Calculated properties

With B3LYP-D4/C-PCM, we obtain for the aqueous cleavage of the Ti-O bond of Ti(OSiH3)2(OH)-OSiH3 (a cluster model of a silicate of Ti) by acid hydrolysis with H3O⁺ (3 further explicit waters, etchant at 1 mol/L, hydrolysis) (remark: this method missed its lab check; the metal has fewer neighbors than in many solids, so may react far more easily than its film; the metal may hold too few waters; ωB97M-V's barriers on metals are below measured ones; forms with a further bridge, which can be much lower, were left out) a Gibbs free energy increase at 25 °C between the two points that define the ωB97M-V barrier of 45.9 kJ mol⁻¹. Calculations on OH⁻ attack on a ScCl2(H2O)-NHSc(OH)2(H2O) cluster representing ScN with Sc–N bond rupture in aqueous medium (3 further explicit waters, etchant at 1 mol/L, hydrolysis) with B3LYP-D4/C-PCM (remark: this method missed its lab check; the metal has fewer neighbors than in many solids, so may react far more easily than its film; the metal may hold too few waters; ωB97M-V's barriers on metals are below measured ones; forms with a further bridge, which can be much lower, were left out) yield a Gibbs free energy increase at 25 °C between the two points that define the ωB97M-V barrier of 61.5 kJ mol⁻¹. Calculations on oxidation in aqueous solution of the Si-Si bond in SiH-Si at a corner atom of a ten-silicon-atom cage capped with H, mimicking a (111) face, by H2O2 together with HCl (3 further explicit waters, etchant at 1 mol/L, its parts already together, one-step oxidation) with B3LYP-D4/C-PCM (remark: this method missed its lab check) yield a Gibbs free energy increase at 25 °C between the two points that define the ωB97M-V barrier of 130.8 kJ mol⁻¹. Calculations on the aqueous cleavage of the Si-N bond of Si(OPO(OH)2)(OH)2-NHSiH3 (a cluster model of nitride in phosphoric acid) by OH⁻ with N(CH3)4⁺ (3 further explicit waters, etchant at 1 mol/L, its parts already together, associative path) with B3LYP-D4/C-PCM (remark: this method missed its lab check; ωB97M-V's Si-N barriers are far below those from measured etch rates) yield a Gibbs free energy increase at 25 °C between the two points that define the ωB97M-V barrier of 69.1 kJ mol⁻¹. Calculations on the aqueous cleavage of the Si-C bond of SiF3-CH2SiH3 (a cluster model of SiC or SiCO) by OH⁻ with N(CH3)4⁺ (3 further explicit waters, etchant at 1 mol/L, its parts already together, associative path) with B3LYP-D4/C-PCM (remark: this method missed its lab check) yield a Gibbs free energy increase at 25 °C between the two points that define the ωB97M-V barrier of 153.9 kJ mol⁻¹.